We ran r2SCAN on a V_O–H pair near the monoclinic HfO<sub>2</sub>(001)/amorphous SiO<sub>2</sub> heterointerface (2.0 Å into the amorphous SiO2 from interface 1) (remark: one site in one model; includes a wider rearrangement of the stack; the same calculation in HSE06 missed its lab check) and found that its Fermi level above the monoclinic HfO<sub>2</sub> VBM at which charge states +1 and -1 have equal formation energy is 4.21 eV.